Computed values

Calculations on H in an interstitial site at the intrinsic (111) stacking fault in C (carbon) in Fd3̄m (charge +1) with r²SCAN (VASP) (remark: a relaxation didn't converge) yield a Bader charge of H at the lowest-energy site in the fault of -0.1 e, a distance from H to its nearest C neighbour at the most energetically favourable site in the fault of 1.132 Å, a net atomic charge of H from Bader analysis, far from the fault of -0.1 e and a shortest nearest-neighbour distance d(H–C) at a site remote from the fault of 1.131 Å. Calculations on an O vacancy holding one H in amorphous In-Ga-Mg oxide (In:Ga:Mg = 1:1:1) (charge 0, with H bonded to In at 1.88 Å, In at 1.93 Å, Mg at 2.13 Å, and 2.67 Å from the nearest O) with DFT (r2SCAN) (remark: a learned potential made the glass) yield a q_Bader(H) of -0.48 e. With DFT (r2SCAN), we obtain for an extra H atom in amorphous W36Si14N50 (in one cell, at the highest saddle of the easiest endless path, with nearby atoms Si 1.63, W 1.76, N 2.09 Å away) (remark: a learned potential made the glass) a Bader effective charge of H of -0.62 e, a H partial volume (approx.) of 1.9 Å3 and a largest single-atom displacement in the host matrix (species: Si) of 0.48 Å. With DFT (r2SCAN), we obtain for the V_O+H complex in a-InYO with In:Y = 5:1 (charge 0, with H bonded to In at 1.87 Å, In at 1.97 Å, Y at 2.65 Å, and 2.44 Å from the nearest O) (remark: a learned potential made the glass) a q_Bader(H) of -0.46 e.